DFT results

r2SCAN+rVV10 predicts that free-standing pristine monolayer 1T-PtSe2 has an in-plane lattice constant of 3.688 Å. r2SCAN+rVV10 gives free-standing pristine monolayer 1T-HfS2 an in-plane lattice constant of 3.630 Å.